* BaAg<sub>2</sub>Te<sub>2</sub> (space group Pnma, #62), (010)-oriented surface, 9.2 Å film: HISS ionization energy 4.90 eV
* TiSn<sub>4</sub>Se<sub>10</sub> (space group C2/m, #12), 2D sheet, 1 layer: r2SCAN+D3(BJ) ionization energy 6.05 eV
* orthorhombic Zn3SSeTe (space group No. 44), (100) facet, 8.1 Å film: rSCAN ionization energy 5.60 eV
* LiSn<sub>3</sub>BiTe<sub>5</sub> (space group R3m, #160), (11-20)-oriented surface, 8.8 Å film: HSE06 hybrid DFT ionization energy 4.82 eV
* CsPdCl3 (space group Ibam), (010) surface, 13.6 Å film: HSE12+SOC ionization energy 7.10 eV
* Rb<sub>2</sub>CdSnTe<sub>4</sub> (space group I-42m, #121), (100)-oriented surface, 13.1 Å film: DFT (PBEsol) ionization energy 5.27 eV
* Sc2InAl2N5 (space group Imm2), (010) surface, 4.4 Å film: r2SCAN meta-GGA ionization energy 4.22 eV
* LiTlSe<sub>2</sub> (space group I-42d, #122), (110)-oriented surface, 10.5 Å film: DFT-LDA ionization energy 5.91 eV